First-principles data

wurtzite polymorph of ZnO, (0001) film, +2% biaxial strain, single-domain
functional: DFT (PBEsol)
remark: not checked against measurements
piezoelectric constant e<sub>33</sub>: 1.53 C m⁻²
piezoelectric constant e<sub>31</sub>: -0.46 C m⁻²
piezoelectric constant e<sub>15</sub>: -0.42 C m⁻²
e31,f: -1.33 C m⁻²

monoclinic HfO2 (P21/c), Si on Hf's site next to a vacancy of O, charge +2, at a 3-fold site of O and a 4-fold site of O, C1 symmetry
functional: DFT (r2SCAN)
average distance between the defect Si atom and 4 neighboring O atoms: 1.682 Å
net μ<sub>spin</sub>: 0 Bohr magnetons

pyridine adsorbed on amorphous SiO2 with 4.1 Si-CH3 per nm², 0.69 intact molecules per nm²
functional: rev-vdW-DF2//r2SCAN+rVV10
remark: not checked against measurements; one small patch, and a learned potential made the glass
adsorption energy E<sub>ads</sub> (negative = exothermic): -0.55 eV

β-Si<sub>3</sub>N<sub>4</sub>(0001) with surface densities of 6.0 nm⁻² for NH<sub>2</sub> and 6.0 nm⁻² for NH, band of the symmetric Si-C stretch of CH3 bonded to Si (mixed with the rock of CH3 bonded to Si; 2 modes per cell) at the reacting site after the step N-H* + SiMe3(NMe2) → N-SiMe2(NMe2)* + CH4, 1.5 nm² surface cell
functional: r2SCAN+rVV10
remark: the product may have lower forms
mean bond distance of the stretching bonds: 1.871 Å
Cartesian force constant of the bonded pair projected onto the bond axis: 14.4 eV/Å²
share of the assigned vibration in the band: 23 %

SiH2(NEt2)2 adsorbed on a free monolayer of MoS2, with one top S in 16 missing, 0.72 intact molecules per nm²
functional: r2SCAN+rVV10
remark: the gap nearly closes, so it's sensitive to the cell and method
shortest nonbonded H···S distance between adsorbate H and surface S: 2.71 Å
largest Δd(Si-N) on adsorption: 0.010 Å

solution equilibrium [Ru(H<sub>2</sub>O)<sub>6</sub>]^3+ + C<sub>3</sub>H<sub>6</sub>NO<sub>2</sub>^- <=> [Ru(C<sub>3</sub>H<sub>6</sub>NO<sub>2</sub>)(H<sub>2</sub>O)<sub>4</sub>]^2+ + 2 H<sub>2</sub>O with water as the solvent, ligand, in any protonation state: L-alaninate
functional: PBE0-D3(BJ)/SMD//B3LYP-D4 with 12 explicit outer waters
remark: the same calculation in ωB97M-V/SMD missed its lab check; the method's mean absolute error on like measurements is 2.2 log units
decadic logarithm of the complexation constant at 25 °C: 17.1

Ru (P63/mmc), free-standing 1.76 nm thick (11-20) film, 13 atomic layers
functional: RPBE on rescaled r2SCAN geometries
remark: functionals differ widely on its moments
largest local magnetic moment on any atom: 0.47 Bohr magnetons
min. on-site moment μ<sub>min</sub> (negative if antiparallel to μ<sub>max</sub>): -0.01 Bohr magnetons
net magnetic moment per 26-atom cell (sum of atomic moments): 1.88 Bohr magnetons

vanadium atom replacing one tungsten atom in a freestanding 2H-phase WSe<sub>2</sub> monolayer biaxially stretched by 2%
functional: r2SCAN+rVV10
remark: a lower bound, as the guest's own compounds aren't counted; not checked against measurements
formation energy of the neutral defect, W-rich, relative to body-centred cubic V: -0.35 eV
formation energy of the neutral defect, Se-rich, relative to body-centred cubic V: -1.94 eV

A15 V<sub>3</sub>Co
functional: r2SCAN + Boltzmann transport with electron-phonon scattering
remark: this method missed its lab check on Hall coefficients for a constant mean free path
ordinary low-field Hall coefficient R<sub>H</sub> at 295 K (negative for electrons): 1.23 ×10⁻¹⁰ m³/C
lattice-scattering-limited Hall mobility at 295 K: 5.6 cm²/(V s)

dissociative attachment of a free electron to ZrI<sub>2</sub> (gas phase, products ZrI⁻ and I)
functional: ωB97M-V//ωB97X-D3(BJ)
remark: not checked against measurements
thermochemical threshold at 0 K: 2.54 eV

low-density amorphous InGaZnO<sub>4</sub> (5.24 g/cm³), Zn atom (bonded to 4 O at 1.94 to 2.00 Å), defect-free, melt-quenched sample 7
functional: DFT (r2SCAN)
remark: such values missed their lab check; a learned potential made the glass
electric quadrupole interaction constant C_Q(⁶⁷Zn): -10.0 MHz
electric field gradient asymmetry parameter: 0.65

gaseous Cu(thd), name: (2,2,6,6-tetramethyl-3,5-heptanedionato)copper
functional: binary-encounter-Bethe (BEB) theory on Hartree-Fock orbitals with an ωB97M-V threshold
remark: not checked against measurements; its ionization threshold is unsure; Hartree-Fock's electronic state may differ from DFT's
total cross section for ionization by electron impact at 50 eV: 26.7 Å²
total cross section for ionization by electron impact at 70 eV: 29.6 Å²
total cross section for ionization by electron impact at 100 eV: 30.1 Å²
total cross section for ionization by electron impact at 200 eV: 25.6 Å²
total cross section for ionization by electron impact at 500 eV: 16.0 Å²
total cross section for ionization by electron impact at 1000 eV: 9.97 Å²

O6 Pb2 Ti1 Zr1 (#160), Cr at an interstitial site (Cr<sub>i</sub>)
functional: r2SCAN with HSE06 band edges
remark: a lower state may be missing; a further charge may be stable
most positive thermodynamically stable charge state: 6 e
minimum stable charge q<sub>min</sub>: 1 e

carbon–hafnium neutral-atom pair in isolation, minimum-energy electronic state among those found
functional: scalar-relativistic r2SCAN
HOMO level at 1.1 Å separation: -3.81 eV
HOMO level at 1.2 Å separation: -3.92 eV
HOMO level at 1.3 Å separation: -4.25 eV
HOMO level at 1.4 Å separation: -4.47 eV
HOMO level at 1.5 Å separation: -4.67 eV
HOMO level at 1.6 Å separation: -4.80 eV

amidinate ligand loss (Al(Me-amd)Cl* → AlCl* + Me-amd*) on the Al/Rh termination of RhAl(110), Me-amd: N,N'-dimethylacetamidinate
functional: optB88-vdW//rev-vdW-DF2
remark: the same calculation in rev-vdW-DF2 missed its lab check
activation barrier relative to the adsorbed reactant: 0.37 eV

gaseous GaH, name: gallium monohydride
functional: CCSD(T)//ωB97X-D3(BJ)
remark: not checked against measurements; more diffuse functions might bind the anion more
electron affinity E(optimized neutral) − E(optimized anion): 0.11 eV
negative-ion vertical detachment energy: 0.11 eV

originally adsorbate-free (101) facet of anatase TiO<sub>2</sub> after an uptake of 2.6 HCl per nm², reaction HCl(g) → HCl(surface, split or whole), 1.16 nm² supercell
functional: HSE06//r2SCAN+rVV10
remark: not checked against measurements
cumulative average reaction energy up to this coverage, starting from zero: -0.93 eV
ΔE<sub>r</sub> averaged over the coverage interval starting at 1.7 nm⁻² and ending at this coverage: -0.94 eV

nitrogen–cesium neutral-atom pair in isolation, lowest electronic state found, head-on collision, vs. center-of-mass energy
functional: scalar-relativistic ωB97M-V
remark: not checked against measurements
r<sub>min</sub> at 1 eV: 1.743 Å
r<sub>min</sub> at 3 eV: 1.578 Å
r<sub>min</sub> at 10 eV: 1.371 Å
r<sub>min</sub> at 30 eV: 1.166 Å
r<sub>min</sub> at 100 eV: 0.923 Å
r<sub>min</sub> at 300 eV: 0.683 Å

gas-phase reaction Pd(allyl)(hfac) → Pd(allyl) + hfac, hfac: hexafluoroacetylacetonato
functional: ωB97M-V//PBE0-D3(BJ)
remark: not checked against measurements; unsure, as CCSD(T) disagrees
enthalpy of bond dissociation at 298 K: 405.2 kJ mol⁻¹
reaction Gibbs free energy at 298 K and 1 bar: 337 kJ mol⁻¹
reaction Gibbs free energy at 500 K and 1 bar: 290 kJ mol⁻¹
reaction Gibbs free energy at 700 K and 1 bar: 242 kJ mol⁻¹

polar orthorhombic (Pca21) HfO<sub>2</sub> with Sn on 6.25% of the cation sites, mechanically free, single Hf<sub>30</sub>Sn<sub>2</sub>O<sub>64</sub> SQS, monodomain, long axis as 1, polarization as 3, sign of P taken from the fluorite reference
functional: DFT (r2SCAN)
remark: not checked against measurements
piezoelectric constant e<sub>33</sub>: -1.62 C m⁻²
piezoelectric constant e<sub>31</sub>: -2.50 C m⁻²
piezoelectric constant e<sub>32</sub>: -1.66 C m⁻²
piezoelectric constant e<sub>15</sub>: -0.42 C m⁻²
piezoelectric constant e<sub>24</sub>: 0.52 C m⁻²

monoclinic ZrO<sub>2</sub> (#14), Ti at an interstitial site (Ti<sub>i</sub>)
functional: DFT (r2SCAN)
remark: the spin is unsure; a lower state may be missing
local magnetic moment on the Ti atom in charge state +3, within its PAW sphere: 0.64 Bohr magnetons
local magnetic moment on the Ti atom in charge state +1, within its PAW sphere: 0.60 Bohr magnetons
local magnetic moment on the Ti atom in charge state -1, within its PAW sphere: 0.38 Bohr magnetons

gas-phase reaction InMe(OMe)2 → InMe(OMe) + OMe
functional: a collision-limit estimate on CCSD(T)//PBE0-D3(BJ)
remark: not checked against measurements
log₁₀ of the upper-bound high-pressure-limit rate coefficient in s⁻¹ at 200 °C: -15.3
log₁₀ of the upper-bound high-pressure-limit rate coefficient in s⁻¹ at 300 °C: -9.3
log₁₀ of the upper-bound high-pressure-limit rate coefficient in s⁻¹ at 400 °C: -5.1

W (Im-3m), off-center B on W's site
functional: RPBE
remark: not checked against measurements
relative formation energy of B (most stable site = 0): 0.59 eV

fragmentation pathway [HfClBr<sub>2</sub>]⁺ → HfBr<sub>2</sub> + [Cl]⁺ (gas phase)
functional: ωB97M-V//ωB97X-D3(BJ)
remark: not checked against measurements; spin-contaminated
dissociation energy at 0 K: 10.37 eV

one Li atom on freestanding single-layer h-BN with an isolated N monovacancy
functional: HSE06+rVV10 on r2SCAN+rVV10 geometries
remark: the same calculation in r2SCAN+rVV10 missed its lab check
adsorption energy at the most stable site, relative to the isolated atom (positive = bound): 1.50 eV
E<sub>TS</sub> (through-sheet penetration, free atom = 0): 1.56 eV
relative energy of the deepest site (zero: adatom on pristine sheet): -1.36 eV
saddle-point energy for permeation through the sheet, relative to an adatom on the pristine sheet: 1.70 eV

Al3 Sc1 (#221), random substitution of aluminum by scandium, c = 5.8/100 per lattice site, or 8% relative to Al sites only
functional: LDA on PBEsol geometries
DOS at E<sub>F</sub>: 0.49 states/(eV atom)

the gas-phase dissociation SiF3(OH) → SiF2(OH) + F
functional: B2GP-PLYP-D3(BJ)//ωB97X-D3(BJ)
remark: not checked against measurements
energy required to break the bond at T = 0 K: 6.97 eV

electron-induced heterolysis GeF<sub>2</sub>(OH) → GeF<sub>2</sub>⁺ + OH⁻ in the gas phase
functional: r2SCAN-D4//ωB97X-D3(BJ)
remark: not checked against measurements
thermochemical threshold at 0 K: 11.81 eV

InGaZnO4 (R3m) with Si on 25% of the In sites (3.1×10²¹ cm⁻³), crystal with Ga and Zn in separate layers, periodic array of neutral dopants, at the undoped r2SCAN lattice, no spin-orbit coupling
functional: TASK on r2SCAN geometries
remark: not checked against measurements
E<sub>F</sub> − E<sub>C</sub> (rigid-band approximation, undoped host at the same electron concentration): 1.899 eV
density of states at the Fermi energy for a rigid-band model of the pristine host with equal electron density: 3.3e+21 per eV per cm³

bare RuAl(110) following hydrogen adsorption, 16.0 × 10¹⁴ cm⁻² H added, 1.00 nm² supercell
functional: r2SCAN+rVV10
remark: r2SCAN+rVV10's magnetism here may be an artefact; this method missed its lab check on level shifts
WF: 5.01 eV
work function change relative to the unmodified surface: 0.18 eV

decomposition of adsorbed CH<sub>2</sub>NH<sub>2</sub> to adsorbed CH<sub>2</sub> and NH<sub>2</sub> over the Mo/N-terminated (001) surface of β-Mo<sub>2</sub>N
functional: rev-vdW-DF2
remark: not checked against measurements; the program warned about an electronic state
energy change of the surface reaction, each species adsorbed on its own: -0.57 eV

free-standing α-Al<sub>2</sub>O<sub>3</sub>(01-12) thin film (corundum, R-3c, 8 cation layers), 4.8 × 4.8 × 13.0 Å cell setting, bare surfaces, lateral lattice parameters relaxed, areas from the unrelaxed slab
functional: r2SCAN+rVV10
remark: not checked against measurements
cation-plane spacing d(1–2), numbered from the outermost plane, mean of top and bottom: 1.281 Å
cation-plane spacing d(2–3), numbered from the outermost plane, mean of top and bottom: 2.116 Å
cation-plane spacing d(3–4), numbered from the outermost plane, mean of top and bottom: 1.408 Å
cation-plane spacing d(4–5), numbered from the outermost plane, mean of top and bottom: 2.060 Å